Simulation summary

compound & space group & case & method & result \\
\hline
Si18S35 & P1 & - & r²SCAN+rVV10 & energy of formation -0.70 eV per atom \\
NbV3C2 & Imma & (013) surface & r2SCAN meta-GGA & work function 4.28 eV \\